First-principles data

In the lab, Sn4Au (phase not stated) shows a formation enthalpy of -9.25 kcal/mol, or -0.0802 eV/atom (298.15 K). With SevenNet-l3i5 (machine-learned potential), we obtain for η-Sn4Au in Ccce a formation energy of -0.07 eV per atom.

Calculations on NbTaLu2O8 in C2 with DFT (r2SCAN) yield a formation energy of -3.51 eV per atom.

With vdW-DF2, we obtain for Ga12Te3Se3S4 in P2/m (remark: doubtful: it includes the strain energy of another functional's geometry) a formation energy of -0.21 eV per atom.

Calculations on Y2La4PSb5 in P-1 with TM (remark: doubtful: it includes the strain energy of another functional's geometry) yield a formation energy of -1.29 eV per atom.